Computed values

## hexagonal TaSi2 in #180, interstitial N atom, in 1 bar NH3 + 1 bar H2, provided no compound precipitates
PBEsol on rescaled r²SCAN geometries results
remark: not checked against measurements
log10 of the nitrogen solubility (atoms per host atom) at 100 °C: -33.7
log10 of the nitrogen solubility (atoms per host atom) at 400 °C: -18.2
log10 of the nitrogen solubility (atoms per host atom) at 800 °C: -10.9

## hexagonal VSi2 in #180, interstitial N atom, in 1 bar NH3 + 1 bar H2, provided no compound precipitates
RPBE on rescaled r²SCAN geometries results
remark: not checked against measurements
log10 of the nitrogen solubility (atoms per host atom) at 100 °C: -34.6
log10 of the nitrogen solubility (atoms per host atom) at 400 °C: -18.8
log10 of the nitrogen solubility (atoms per host atom) at 800 °C: -11.2